- tungsten disilicide (space group I4/mmm): PBEsol + defect scattering theory (remark: not checked against measurements; this defect holds the excess only above a site fraction of about 2e-05 at 400 °C; only the initial slope, as a whole at.% may add far less; may not be converged with the cell's size; spin-orbit coupling would change it) ρ_0 per at.% excess W (dilute limit, W_Si antisites) 55.6 μΩ cm
- gas-phase reaction BMe2(NHMe) → BHMe2 + HN=CH2: ωB97M(2)//PBE0-D3(BJ) (remark: not checked against measurements) 298 K reaction enthalpy 246.7 kJ/mol
- Si2N2O/Si(001) interface with a nearby nitrogen vacancy, 0.4 Å into the Si from interface 2, at a site bonded to 3 Si: r2SCAN meta-GGA (remark: one site in one model; the same calculation in HSE06 missed its lab check) defect effective U parameter centered on charge state 0 -0.22 eV
- InGaZnO4 (amorphous, low density, 5.53 g/cm³), Zn atom (bonded to 4 O; 3.42 Å from the defect) at an O vacancy holding one H (charge -1; as H on metal; the missing O was bonded to 1 Ga and 2 Zn; nearest metals Ga at 1.6 Å, Zn at 2.4 Å, Zn at 2.8 Å, Zn at 3.3 Å and Ga at 3.3 Å): HSE06 on r2SCAN geometries (remark: such values missed their lab check; a learned potential made the glass; metals trap two of the electrons, and in HSE06 such forms are almost never as stable as charge +1) ⁶⁷Zn quadrupolar coupling constant C_Q 29.5 MHz
- the reaction Al(CH3CH(CH2)CH3)Cl* → AlCl* + CH3CH(CH2)CH3* on Al-terminated γ-TiAl(110): rev-vdW-DF2 (remark: this method puts whole depositions too far uphill) energy change of the surface reaction, each species adsorbed on its own 0.39 eV
- two-atom system of uncharged Li and Y in free space, zero of energy at infinitely separated atoms, lowest electronic state obtained: scalar-relativistic Hartree-Fock (remark: not checked against measurements) energy relative to the separated atoms at R = 1.4 Å 7.837 eV, energy relative to the separated atoms at R = 1.5 Å 5.619 eV, energy relative to the separated atoms at R = 1.6 Å 4.113 eV, energy relative to the separated atoms at R = 1.8 Å 2.291 eV, energy relative to the separated atoms at R = 2 Å 1.244 eV, energy relative to the separated atoms at R = 2.2 Å 0.588 eV
- perovskite SrTiO3:Ba (1 Ba_Sr per 4 f.u.), (001) film clamped to the lattice of SrRuO3, space group Pm: DFT (PBEsol) (remark: not checked against measurements; for one orientation of the dopants) energy cost of straining the stress-free cell 1.6 meV per formula unit, mean in-plane stress (positive for tension) -0.8 GPa, applied biaxial strain (positive for tension) -0.45 %
- Ga on Al's site near the interface of amorphous Al2O3 on amorphous InGaZnO4, 1.8 Å into the amorphous Al2O3 from interface 1, at a site bonded to 4 O, Fermi level at the VBM of amorphous InGaZnO4, against α-Ga and fcc Al: HSE06 hybrid DFT (remark: one site in one model; a hybrid's energy for a metal is a doubtful reference; not checked against measurements) E_form(q = 0) 2.80 eV
- a-SiOₓ (x = 1.5, Si44O66 model), reaction Si-Si + NH3 → Si-NH2 + H-Si of one molecule with one Si-Si bond, at one 2.36 Å bond picked for a low product, with the attacked Si bonded to 2 O and 2 Si, and the leaving Si to 2 O and 2 Si at angles of 97°, 115° and 117° to the bond: r2SCAN+rVV10 (remark: the glass is a bond-switching model) ZPE(pre-reaction complex) − ZPE(free molecule) − ZPE(empty glass) 0.11 eV, ZPE correction to the reaction energy (from the gas-phase molecule and pristine glass) 0.01 eV
- Si-terminated C54 TiSi2(010) under a thin melt-quenched SiO2 layer, layer of 39 atoms per nm², mean of 2 samples, cut with its top layer 0.72 Å above the next (Ti) layer, 163 Å² surface cell, with a the shortest axis and c the longest: r2SCAN + Boltzmann transport (remark: this method missed its lab check on pure metals; a learned potential made the layer; the bare face reconstructs in this cell) diffusivity of surface scattering, 1 - p (0 if perfectly specular) 0.787, ⟨Δρ·d⟩ per surface, average over current directions, thick film 15.22 μΩ cm nm, one surface's contribution to (ρ − ρ_0)d in a thick film with current along [100] 15.04 μΩ cm nm, one surface's contribution to (ρ − ρ_0)d in a thick film with current along [001] 15.41 μΩ cm nm
- amorphous In-Ga-Zn oxide (In:Ga:Zn = 4:2:3), O atom (bonded to 2 In and 2 Zn at 1.98 to 2.40 Å), defect-free, quenched sample 4: LAK on r2SCAN geometries (remark: such values missed their lab check; a learned potential made the glass) ¹⁷O quadrupolar coupling constant C_Q -2.03 MHz
- diamond cubic Si (space group Fd-3m), Al on Si's site next to interstitial Cr, charge 0, spin 5/2, about C3v symmetry, nucleus: Cr with 9 Si at 2.50 to 2.77 Å and 1 Al at 2.51 Å, part of the defect and with the most spin: HSE06 hybrid DFT (remark: transition-metal guests' couplings missed their lab check; the orbital term is left out, and may be large) isotropic ⁵³Cr hyperfine coupling constant 17.6 MHz, anisotropic hyperfine constant b of ⁵³Cr (A∥ = a + 2b) -0.04 MHz
- amorphous In-Ga-Zn oxide (In:Ga:Zn = 1:1:4), In atom (bonded to 5 O; 3.70 Å from the defect) at an O vacancy holding two H (charge 0; as two H on metals; the missing O was bonded to 4 Zn; nearest metals Zn at 1.9 Å, Zn at 2.0 Å, Zn at 2.1 Å, Zn at 2.1 Å and Zn at 3.7 Å): LAK on r2SCAN geometries (remark: such values missed their lab check, which had only other elements; a learned potential made the glass; includes a lasting rearrangement of the glass; the sign means little, as η is near 1) QCC C_Q for In-115 152 MHz
- amorphous In-Ga-Zn oxide (In:Ga:Zn = 5:1:6), O atom (bonded to 4 Zn; 3.38 Å from the defect) at an O vacancy holding one H (charge +1; as H on metal; the missing O was bonded to 2 In and 2 Zn; nearest metals Zn at 2.0 Å, In at 2.3 Å, Zn at 2.4 Å, In at 2.5 Å and Zn at 2.9 Å): r2SCAN meta-GGA (remark: not checked against measurements; a learned potential made the glass; without the cell's charged background, about 0.2 eV higher per unit of positive charge; with the core hole its sign may differ) O 1s XPS binding energy shift (initial-state approximation) referenced to the mean of all O sites in the defect-free film 0.05 eV, initial-state contribution to the O 1s binding energy shift, referenced to the same atom with no defect present 0.15 eV
- gas-phase dissociative ionization e⁻ + SiMe2(OH)2 → SiMe(OH)2 + CH3⁺ + 2 e⁻: CCSD(T)//ωB97X-D3(BJ) (remark: not checked against measurements) reaction threshold energy from thermochemistry at 0 K 13.87 eV
- gaseous [AlI3]2, name: aluminium triiodide dimer: ωB97M-V//ωB97X-D3(BJ) energy of the optimised, rearranged cation relative to the vertically ionised molecule -0.91 eV, anion energy at the rearranged equilibrium geometry minus that at the neutral geometry -1.34 eV